Q: What does rev-vdW-DF2 give for C2H4 adsorbed on Mo(111)?
A: The minimum bond length from adsorbed-species carbon to surface molybdenum is 2.30 Å, the r_max(C–H), adsorbate-internal bonds is 1.13 Å and the C–C bond distance in the adsorbate is 1.49 Å.

Q: What does rev-vdW-DF2 give for CH₃C(CH)(CH₂)NH₂/β-Mo₂N(001) (mixed Mo/N termination)?
A: The minimum bond length from adsorbed-species carbon to surface molybdenum is 2.16 Å, the minimum bond length from adsorbed-species nitrogen to surface molybdenum is 2.20 Å, the r_max(C–C), adsorbate-internal bonds is 1.54 Å and the internal C-N bond length of the adsorbate is 1.52 Å.